Calculated properties

formula, system, functional, remark, "In 3d5/2 BE (vs. E_vac of the adsorbate-free surface, one-point calibration to experiment) [eV]"
bare a-InGaZnO₄, "surface In atom (bonded to 4 O, and to Cl of the adsorbate; 1.2 Å below the adsorbate-free surface's top heavy atom) beside intact adsorbed MoO2Cl2, coverage 0.86 × 10¹⁴ cm⁻²", PBEsol ΔSCF on r²SCAN+rVV10 geometries, "its lab check passed, but had no case like this; one small patch, and a learned potential made the glass; partly dissociated, with a bond stretched by over 18%; its calibration, in a metal, may not carry over; at best metastable, as a reacted form is lower", 450.63